ZnS with 4.17% cation-site Ca doping in the layered-hexagonal (h-BN-type) phase, layers held planar, stress-free, one quasi-random Zn46Ca2S48 cell by DFT-PBEsol (remark: the same calculation in HSE06 missed its lab check) => theoretical energy gap (counting any defect levels) 1.28 eV
amorphous mixed oxide of indium, gallium and zinc in the atomic proportions 3:1:1, In atom (bonded to 5 O; to 6 O without the defect; 3.79 Å from the defect) at interstitial H (charge -1; as H on metal; nearest metals Zn at 1.7 Å, In at 1.8 Å, Zn at 2.8 Å, Ga at 3.1 Å and In at 3.2 Å) by LAK on r²SCAN geometries (remark: such values missed their lab check, which had only other elements; a learned potential made the glass; usually not the lowest form at this charge) => ¹¹⁵In quadrupolar coupling constant C_Q 200 MHz
β-carborundum, B substituting for Si paired with B substituting for Si (BSi–BSi), 3C polytype, charge -1, spin 1/2, about Cs symmetry by DD-PBE0 on HSE06 geometries => spin population summed over all B atoms 0.05 electrons, spin population summed over all C atoms 0.88 electrons, spin population summed over all Si atoms 0.07 electrons
gaseous ScCl2(NiPr2)⁻, doublet, anion of: dichloro(diisopropylamido)scandium by ωB97X-D3(BJ) => Sc–Cl distance (center to ligand) 2.427 Å, internuclear separation R(Sc–N) 2.077 Å, angle subtended at Sc by two Cl atoms 123 °, minimum Cl-Sc-N angle 118 °, largest ∠Cl–Sc–N 120 °